Calculated properties

## Nb2O9Sr4 (P-3m1, #164)
PBE results
energy of formation: -2.87 eV/atom

## Pb2Se6SnZr (Cm, #8)
PBEsol results
energy of formation: -0.55 eV/atom

## Al3La2O9Sc (Cmmm, #65)
MACE-MPA-0 (machine-learned potential) results
energy of formation: -3.30 eV/atom

## In2MnNi4Sc (R-3m, #166)
PBE results
energy of formation: -0.26 eV/atom

## ordered ZrS1.6Se0.4 (P-3m1, #164)
PBE+D3(BJ) results
energy of formation: -1.60 eV/atom

## CrFeGe2Rh4 (R-3m, #166)
r²SCAN results
remark: doubtful: it includes the strain energy of another functional's geometry
energy of formation: -0.37 eV/atom

## Fe3Co5 (Pmm2)
PET-OMat-S (machine-learned potential) results
energy of formation: 0.05 eV/atom

## Au2GaInO4 (C2/m, #12)
MACE-MPA-0 (machine-learned potential) results
energy of formation: -1.17 eV/atom